Calculated properties

r2SCAN predicts that Ru3ZnGe2 (Cmmm) has a net magnetic moment of 0.00 μB/atom.